Within r²SCAN, a-Al0.51Ba0.39Mg0.1O1.255 (remark: a learned potential made the glass) is found to have a total dielectric constant (electronic + ionic) of 12.2.

Within r²SCAN, a-Si0.48Te0.52O2 (remark: a learned potential made the glass) is found to have a total dielectric constant (electronic + ionic) of 11.2.

Within r²SCAN, a-Al0.55Si0.4B0.05O1.7 (remark: a learned potential made the glass) is found to have a total dielectric constant (electronic + ionic) of 6.17.

a-Zn0.66In0.34O1.17 was studied in r²SCAN with HSE06's shift (remark: a learned potential made the glass), where its index of refraction at 633 nm equals 2.172.